| formula | functional | remark | result |
|---|---|---|---|
| a single Mn adatom on Rh(111) under 3% of biaxial tension | transition-state theory on RPBE with PBEsol's prefactor | not checked against measurements; only a scale, as the barrier is under 3 kT | hop frequency per pathway in the easiest direction at 250 °C 1.3e+11 s⁻¹; hop frequency per pathway in the easiest direction at 400 °C 2.4e+11 s⁻¹ |
| a single Au adatom on Ru(0001) under 1.5% of biaxial compression | transition-state theory on r2SCAN+rVV10 | not checked against measurements; the program warned about an electronic state | hop frequency per pathway in the easiest direction at 25 °C 1.7e+10 s⁻¹; hop frequency per pathway in the easiest direction at 100 °C 3.9e+10 s⁻¹ |
| single sodium adatom on the hydrogen-terminated (111) surface of silicon (one hydrogen atom per top-layer atom) | transition-state theory on PBEsol with r2SCAN+rVV10's prefactor | the same calculation in r2SCAN+rVV10 missed its lab check on barriers; only a scale, as the barrier is under 3 kT | hop frequency per pathway in the easiest direction at 400 °C 1.5e+11 s⁻¹ |
| isolated titanium adatom on the (111) surface of gold subjected to 1.5% tensile biaxial strain | transition-state theory on PBEsol with r2SCAN+rVV10's prefactor | not checked against measurements; only a scale, as the barrier is under 3 kT | hop frequency per pathway in the easiest direction at 250 °C 3.2e+11 s⁻¹; hop frequency per pathway in the easiest direction at 400 °C 5.4e+11 s⁻¹ |
| a single Co adatom on Cu(111) with Au in a quarter of its top layer | transition-state theory on r2SCAN+rVV10 | not checked against measurements; the added element's arrangement is assumed | hop frequency per pathway in the easiest direction at 25 °C 2.1e+07 s⁻¹; hop frequency per pathway in the easiest direction at 100 °C 2.1e+08 s⁻¹; hop frequency per pathway in the easiest direction at 250 °C 2.9e+09 s⁻¹; hop frequency per pathway in the easiest direction at 400 °C 1.2e+10 s⁻¹ |
| isolated Zr adatom on the bare RuAl(110) surface | transition-state theory on r2SCAN+rVV10 with rev-vdW-DF2's prefactor | this method missed its lab check on barriers; the program warned about an electronic state; the slab's magnetism may be an artefact | hop frequency per pathway in the easiest direction at 25 °C 2.2e-07 s⁻¹; hop frequency per pathway in the easiest direction at 100 °C 0.0019 s⁻¹; hop frequency per pathway in the easiest direction at 250 °C 58 s⁻¹; hop frequency per pathway in the easiest direction at 400 °C 18000 s⁻¹ |
| lone Co ad-atom on Nb(100) | transition-state theory on RPBE with r2SCAN+rVV10's prefactor | the same calculation in r2SCAN+rVV10 missed its lab check on barriers | hop frequency per pathway in the easiest direction at 25 °C 3.7e-06 s⁻¹; hop frequency per pathway in the easiest direction at 100 °C 0.015 s⁻¹; hop frequency per pathway in the easiest direction at 250 °C 190 s⁻¹; hop frequency per pathway in the easiest direction at 400 °C 36000 s⁻¹ |
| lone Co adatom on the Ga-alloyed Mo(110) surface, with Ga in 25% of top-layer sites | transition-state theory on RPBE with r2SCAN+rVV10's prefactor | not checked against measurements; the added element's arrangement is assumed | hop frequency per pathway in the easiest direction at 25 °C 1.5 s⁻¹; hop frequency per pathway in the easiest direction at 100 °C 410 s⁻¹; hop frequency per pathway in the easiest direction at 250 °C 240000 s⁻¹; hop frequency per pathway in the easiest direction at 400 °C 8e+06 s⁻¹ |
| single Nb atom adsorbed on clean WC(0001) with W as the outermost layer | transition-state theory on RPBE with r2SCAN+rVV10's prefactor | the same calculation in r2SCAN+rVV10 missed its lab check on barriers | hop frequency per pathway in the easiest direction at 25 °C 1.8e+06 s⁻¹; hop frequency per pathway in the easiest direction at 100 °C 3.2e+07 s⁻¹; hop frequency per pathway in the easiest direction at 250 °C 8.4e+08 s⁻¹; hop frequency per pathway in the easiest direction at 400 °C 5.2e+09 s⁻¹ |
| lone Cu adatom on the Mn-alloyed Al(111) surface, with Mn in 25% of top-layer sites | transition-state theory on PBEsol | not checked against measurements; the adatom is metastable, as it's lower once it enters or rearranges the surface; the adatom is partly embedded, or the surface buckles under it; the added element's arrangement is assumed | hop frequency per pathway in the easiest direction at 25 °C 2.6e-06 s⁻¹; hop frequency per pathway in the easiest direction at 100 °C 0.012 s⁻¹; hop frequency per pathway in the easiest direction at 250 °C 190 s⁻¹; hop frequency per pathway in the easiest direction at 400 °C 41000 s⁻¹ |
| lone Mg ad-atom on Re(0001) | transition-state theory on PBEsol with r2SCAN+rVV10's prefactor | the same calculation in r2SCAN+rVV10 missed its lab check on barriers | hop frequency per pathway in the easiest direction at 25 °C 5.9e+10 s⁻¹; hop frequency per pathway in the easiest direction at 100 °C 1.3e+11 s⁻¹ |
| a single Mo adatom on Pt(111) under 1.5% of biaxial compression | transition-state theory on RPBE with r2SCAN+rVV10's prefactor | not checked against measurements | hop frequency per pathway in the easiest direction at 25 °C 2.3e+08 s⁻¹; hop frequency per pathway in the easiest direction at 100 °C 1.9e+09 s⁻¹; hop frequency per pathway in the easiest direction at 250 °C 2.1e+10 s⁻¹; hop frequency per pathway in the easiest direction at 400 °C 8.2e+10 s⁻¹ |